Simulation summary

According to rev-vdW-DF2//r²SCAN+rVV10, the etch step F2(g) → F (on a further Si and a further Si) + F (on the site's own Si), with the surface's Si-Si parted (the first reaction of F2 near the Si-Ge back bond of (*Ge)2SiF2; once the site has reacted with 1 F2; Ge in place of three of the site's Si neighbours) on Si(100)-(2×1):F with one F on each dimer atom (1.18 nm² slab cell) (remark: r2SCAN+rVV10 missed its lab check on barriers; another bond may react more easily; the saddle may be that of another motion) has an activation barrier (from the adsorbed state) of 0.06 eV, a transition-state energy (relative to the separated reactants) of -0.04 eV, a reverse barrier of 5.86 eV and an overall barrier (largest rise from any state to a later one) of 0.06 eV.
According to r²SCAN+rVV10, the reaction Si2H6(g) → SiH3* + SiH3* (dissociative adsorption) at the two atoms of one dimer (bare As and bare As) on clean (001) surface of GaAs in the c(4×4)β structure (dimer at the centre of its block, simulation cell of 1.28 nm²) (remark: this method missed its lab check on barriers) has an activation barrier (from the adsorbed state) of 1.79 eV, a transition-state energy (relative to the separated reactants) of 1.46 eV and an overall barrier (largest rise from any state to a later one) of 1.79 eV.
According to r²SCAN+rVV10, the etch step (*Ge)SiHF2 + HCl(g) → *GeH + SiHClF2(g) (HCl breaking the last Si-Ge back bond) on Ge(111) with a single hydrogen atom chemisorbed on each first-layer germanium atom (A_cell = 1.25 nm²) (remark: this method missed its lab check on barriers) has an activation barrier (from the adsorbed state) of 1.21 eV, a transition-state energy (relative to the separated reactants) of 1.02 eV and a reverse barrier (from the adsorbed products) of 1.93 eV.
At the r²SCAN+rVV10 level, the etch step (*O)3GeF + HF(g) + H2O(g) → (*O)2GeF2 + *OH + H2O(g) (HF breaking the Ge-O back bond, with H2O as the proton's relay; Ge in place of the reacting Si atom) on α-cristobalite SiO2(101) surface with 4.9 single silanols/nm² (A_cell = 1.63 nm²) (remark: this method missed its lab check on barriers; a barrierless path may exist; a higher saddle may lie on the way; a lower path may exist; the saddle covers only a later part of the step) shows an activation barrier (from the adsorbed state) of 0.91 eV and a transition-state energy (relative to the separated reactants) of -0.51 eV.
At the rev-vdW-DF2//r²SCAN+rVV10 level, the reaction SiCl2* → SiCl* + Cl* (decomposition of an adsorbed fragment; the group's Cl moves to a surface Ge atom that is two bonds from its site) bridging the two atoms of one dimer (Ge and Ge) on Si(001) 2×1 surface with the first layer replaced by Ge, without co-adsorbates (in-plane supercell area 2.36 nm²) (remark: r2SCAN+rVV10 missed its lab check on barriers) shows an activation barrier of 0.70 eV and a reverse barrier of 0.43 eV.
At the optB88-vdW//r²SCAN+rVV10 level, the reaction MoCl5 → MoCl4* + Cl* at a full inhibitor layer of acetylacetone (enol) (bound by Hacac → C5H7O2* + ½ H2; 2.4 per nm²), less one molecule per cell, on bare Pt(111) surface (in-plane cell area 1.67 nm²) (remark: not checked against measurements; its electronic state is in doubt) shows an activation barrier (from the adsorbed state) of 0.28 eV.
According to optB88-vdW//r²SCAN+rVV10, the reaction HexSH → C6H13S* + H* (by S-H scission; HexSH = hexanethiol) on a-Al2O3 with a surface OH coverage of 7.2 per nm² (in-plane cell area 1.11 nm²) (remark: r2SCAN+rVV10 missed its lab check on barriers; crowded by its periodic images; one patch of a glass that a learned potential made; the slab has a lower form) has an activation barrier (from the adsorbed state) of 0.84 eV.
According to ωB97M-V//r²SCAN+rVV10, the ligand transfer F* + HCl → Cl* + HF, which hands Cl to the added Al atom (originally bonded to 5 F) on α-AlF3(01-12) plus one AlF3 unit (1.92 nm² slab cell) (remark: r2SCAN+rVV10 missed its lab check on barriers; a higher saddle may lie on the way; the barrier may be largely the molecule's release from another site) has an activation barrier (from the adsorbed state) of 1.60 eV, a transition-state energy (relative to the separated reactants) of 0.69 eV and a reverse barrier (from the adsorbed products) of 0.62 eV.
At the r²SCAN+rVV10 level, the reaction CHO2* + H2 → HCOOH + H* at a full inhibitor layer of HCOOH (bound by HCOOH → CHO2* + ½ H2; 6.7 per nm²) on bare Cu(111) (1.48 nm² cell) (remark: this method missed its lab check on layers' densities and losses) shows an activation barrier (from the adsorbed state) of 0.58 eV, a transition-state energy (relative to the separated reactants) of 0.48 eV, a reaction energy (from the separated reactants to the adsorbed products) of -0.50 eV, a reaction energy (from the separated reactants to the separated products) of 0.57 eV and a desorption energy of the gaseous product of 1.08 eV.
At the r²SCAN+rVV10 level, the reaction MoCl4* → MoCl3* + Cl* (further dissociation; following MoCl5 → MoCl4* + Cl*; the grafted Mo is bonded to four Al of the surface) on bare Al(111) surface (in-plane supercell area 1.10 nm²) (remark: not checked against measurements; a higher saddle may lie on the way; other bonds change too; the saddle covers only part of the step; the saddle may be that of another motion) shows an activation barrier of 0.82 eV and a reverse barrier of 0.07 eV.
According to HSE06-D3(BJ)//r²SCAN+rVV10 with a ωB97M-V cluster correction, the etch step (*N)2SiF2 + HF(g) + H2O(g) → (*N)SiF3 + *NH + H2O(g) (HF breaking the Si-N back bond, with H2O as the proton's relay; once the site has reacted with 1 HF) on amorphous Si3N4 surface terminated with 4.3 NH2 and 4.3 NH per nm² (Si site with initial bond lengths Si-F 1.59, 1.61 Å and Si-N 1.73, 1.75 Å, breaking the 1.73 Å bond, 1.16 nm² cell) (remark: r2SCAN+rVV10 missed its lab check on barriers; its edge-sharing tetrahedra may be unusually reactive; one patch of a glass that a learned potential made; one site of one small amorphous model; the surface is metastable, as it has a lower form) has an activation barrier (from the adsorbed state) of 1.38 eV, a transition-state energy (relative to the separated reactants) of 0.37 eV and a reverse barrier (from the adsorbed products) of 1.07 eV.
According to ωB97M-V//r²SCAN+rVV10, the reaction O-Si(OEt)3* + H2O → O-Si(OH)(OEt)2* + EtOH (co-reactant's ligand exchange; following O-H* + Si(OEt)4 → O-Si(OEt)3* + EtOH; the grafted Si is bonded to one O of the surface) on OH-terminated amorphous InGaZnO4 (6.9 OH/nm²) (in-plane supercell area 1.16 nm²) (remark: r2SCAN+rVV10 missed its lab check on barriers; one patch of a glass that a learned potential made; the barrier may be largely the molecule's release from another site) has an activation barrier (from the adsorbed state) of 1.50 eV, a transition-state energy (relative to the separated reactants) of 0.57 eV and a reverse barrier (from the adsorbed products) of 1.07 eV.
According to r²SCAN+rVV10, the etch step *OH + *OH → *O + H2O(g) (H2O forming from OH and a neighbouring OH; once the site has reacted with 2 HF) on bare tetragonal SrTiO3(001), TiO2-ended (1.21 nm² cell) (remark: not checked against measurements; the initial surface may have a lower form) has an activation barrier of 0.89 eV, a reverse barrier (from the adsorbed products) of 0.11 eV and an overall barrier (largest rise from any state to a later one, desorption included) of 1.33 eV.
At the rev-vdW-DF2//r²SCAN+rVV10 level, the reaction C (second layer) + Ge (top layer) → C (top layer) + Ge (second layer) (direct exchange between the top two layers; the two bonded atoms swap places directly, with no adatom or vacancy to help) on Ge(001)-(2×1):Cl (in-plane supercell area 2.56 nm²) (remark: not checked against measurements) shows an activation barrier of 2.35 eV and a reverse barrier of 1.78 eV.
According to r²SCAN+rVV10, the reaction C2H2(g) → C2H2* (addition to dangling bonds; one C atom bonds to each site) at an atom of a step's edge and a top atom bonded to it (bare C and bare Si) on otherwise H-passivated 4H-SiC(0001) surface with bilayer-high steps (in-plane supercell area 2.62 nm²) (remark: this method missed its lab check on barriers) has an activation barrier (from the adsorbed state) of 0.05 eV, a transition-state energy (relative to the separated reactants) of -0.59 eV and a reverse barrier of 2.41 eV.
According to r²SCAN+rVV10, the ligand transfer O* + Hacac → O-H* + acac*, which hands acac to a top Zr atom (originally bonded to 6 O) on unmodified (-111) face of monoclinic-phase ZrO2 (1.33 nm² slab cell) (remark: not checked against measurements; no saddle was found; the barrier from the intact adsorbed state is unknown) has an activation barrier (from the start of the path) of 0.00 eV.
According to rev-vdW-DF2//r²SCAN+rVV10, the ligand transfer F* + AlCl(CH3)2 → Cl* + AlF(CH3)2, which hands Cl to a top Zn atom (originally bonded to 4 F and 1 O; already with 1 Cl in place of as many F) on fluorinated wurtzite ZnO(10-10), with 11.9 F per nm² (1.34 nm² cell) (remark: r2SCAN+rVV10 missed its lab check on barriers; a higher saddle may lie on the way; a lower path may exist; the surface is metastable, as it has a lower form) has an activation barrier (from the adsorbed state) of 0.14 eV, a transition-state energy (relative to the separated reactants) of -1.52 eV, a reverse barrier (from the adsorbed products) of 0.50 eV and an overall barrier (largest rise from any state to a later one, desorption included) of 1.36 eV.
According to rev-vdW-DF2//r²SCAN+rVV10, the reaction aniline → C6H7N* (in which its C bonds to the surface's O) on (2×2) oxygen-covered Ru(0001) surface (¼ ML in threefold hcp sites) (in-plane cell area 1.01 nm²) (remark: r2SCAN+rVV10 missed its lab check on barriers) has an activation barrier (from the adsorbed state) of 1.04 eV and a transition-state energy (relative to the separated reactants) of -0.51 eV.
At the r²SCAN+rVV10 level, the reaction Mo(cht)(CO)3 → C10H7MoO3* + H* (by C-H scission; Mo(cht)(CO)3 = tricarbonyl(cycloheptatriene)molybdenum) on bare W(110) surface (in-plane cell area 1.13 nm²) (remark: this method missed its lab check on barriers; the adsorbed molecule has a nearly broken bond) shows an activation barrier (from the adsorbed state) of 0.46 eV.
At the rev-vdW-DF2//r²SCAN+rVV10 level, the etch step CH3F(g) → CH3 (on 1 O) + F (on 1 Sn) (CH3F breaking its C-F bond) on adsorbate-free rutile SnO2(110) (A_cell = 1.29 nm²) (remark: not checked against measurements; sensitive to the slab's thickness) shows an activation barrier (from the adsorbed state) of 1.42 eV, a transition-state energy (relative to the separated reactants) of 0.69 eV and a reverse barrier of 2.63 eV.
At the rev-vdW-DF2//r²SCAN+rVV10 level, the reaction N-H* + HfCl4 → N-HfCl3* + HCl (first ligand exchange) on aminated monoclinic HfO2(001), with 3.8 bridging NH2 and 3.8 bridging OH per nm² (in-plane supercell area 1.06 nm²) (remark: r2SCAN+rVV10 missed its lab check on barriers; other bonds change too) shows an activation barrier (from the adsorbed state) of 1.79 eV, a transition-state energy (relative to the separated reactants) of -0.15 eV, a reverse barrier (from the adsorbed products) of 0.07 eV and an overall barrier (largest rise from any state to a later one, desorption included) of 1.98 eV.
At the rev-vdW-DF2//r²SCAN+rVV10 level, the reaction Ru(tmm)(CO)3 → Ru(tmm)(CO)2* + CO* (Ru(tmm)(CO)3 = tricarbonyl(trimethylenemethane)ruthenium) at a full inhibitor layer of benzenethiol (bound by PhSH → C6H5S* + ½ H2; 2.8 per nm²), less one molecule per cell, on clean TiN(100) (in-plane cell area 1.78 nm²) (remark: not checked against measurements; a spectator ligand has slipped on or left its metal; an unconfirmed saddle; its electronic state is in doubt) shows an activation barrier (from the adsorbed state) of 1.45 eV.
According to rev-vdW-DF2//r²SCAN+rVV10, the reaction Ru(cymene)(chd) → Ru(cymene)* + chd* (with further changes of bonds; Ru(cymene)(chd) = (1,3-cyclohexadiene)(p-cymene)ruthenium) on bare TiSi2 (C54) (001) (in-plane cell area 1.57 nm²) (remark: r2SCAN+rVV10 missed its lab check on barriers; a higher saddle may lie on the way; the adsorbed molecule has a nearly broken bond; the slab has a lower form) has an activation barrier (from the adsorbed state) of 0.73 eV.
At the RPBE//r²SCAN+rVV10 level, the etch step *ReF + *F → ReF2(g) (the Re is an adatom, and takes F from the terrace) on Re(0001) bearing 1.0 terrace F per nm² (1.05 nm² slab cell) (remark: not checked against measurements; a higher saddle may lie on the way) shows an activation barrier of 0.51 eV and a reverse barrier (from the adsorbed products) of 0.73 eV.